Rh2BeH2 in P4/mmm | r²SCAN | mass density: 8.71 g/cm3 | energy relative to the most stable decomposition products: 32 meV per atom | atomisation energy per atom: 4.09 eV atom⁻¹ | total density of states (TDOS) at E_F: 0.29 per eV per atom
Li3LaS2I2 in R-3m | r2SCAN+rVV10 | mass density: 4.04 g/cm3 | atomisation energy per atom: 3.99 eV atom⁻¹
yttrium diselenide in P4/nmm | r²SCAN | average volume per atom: 22.9 Å3/atom
SrCaZr2O6 in P21/m | r²SCAN | total (electronic + ionic) dielectric constant: 39.4
scandium sesquiselenide in Fddd | HSE06 | computed band gap: 1.46 eV; vs experiment: band gap 2.13 eV
cesium hexaiodozirconate in P-3m1 | HSE06 | computed band gap: 2.61 eV
ZrTi3As2 in I4/mmm | PBEsol | net magnetic moment μ: 0.00 μB/atom
BeGa2O4 in R-3 | r²SCAN | ΔE_f: -2.33 eV atom⁻¹
PSeCl in P21/c | an optimally tuned hybrid (PBE-based, with a spin-orbit correction) | computed difference between the minimum direct gap and the fundamental gap with the optimally tuned hybrid functional: 0.02 eV
LiTbTe2 in I41/amd | HSE06 (remark: 4f levels left out) | computed band gap: 1.48 eV
CaIrAs in P213 | r²SCAN | electrical resistivity at 300 K: 43.8 μΩ-cm
CsKTlAsS3 in P1 | r2SCAN+rVV10 | ΔE_f: -0.87 eV atom⁻¹